First-principles data

According to HSE06 on r2SCAN geometries, a Ga atom (bonded to 4 O; 3.34 Å from the defect) at an O vacancy holding one H (charge +1; as H on metal; the missing O was bonded to 2 Ga and 1 Zn; nearest metals Ga at 1.7 Å, Zn at 1.8 Å, Ga at 2.8 Å, Zn at 3.4 Å and Ga at 3.7 Å) in low-density amorphous structure of InGaZnO<sub>4</sub> at 5.24 grams per cubic centimetre (remark: such values missed their lab check; a learned potential made the glass; the structure isn't a minimum in HSE06; includes a lasting rearrangement of the glass) has a nuclear quadrupole coupling constant C_Q of ⁷¹Ga of 11.0 MHz.
According to HSE06 on r2SCAN geometries, a Ga atom (bonded to 5 O; to 4 O without the defect; 2.76 Å from the defect) at interstitial H (charge -1; as a hydroxyl; nearest metals Ga at 2.6 Å, Ga at 2.6 Å, Ga at 2.8 Å, Ga at 2.8 Å and Ga at 2.9 Å) in amorphous Ga<sub>2</sub>O<sub>3</sub> (remark: such values missed their lab check; a learned potential made the glass; metals trap two of the electrons, and in HSE06 such forms are almost never as stable as charge +1; the sign means little, as η is near 1) has a nuclear quadrupole coupling constant C_Q of ⁷¹Ga of 19.1 MHz.